Crystal & Symmetry & System & Method & Remark & Result \\
\hline
CrB & Cmcm & +1.5% shear strain between [001] and [010] & CHGNet 0.3.0 (machine-learned potential) & - & E_strained − E_unstrained 0.385 meV/atom; shear stress component 0.984 GPa \\
BeCdO2 & P-4m2 & - & r2SCAN & without LO-TO splitting & highest phonon wavenumber at q = 0 (without LO–TO splitting) 714 cm^-1 \\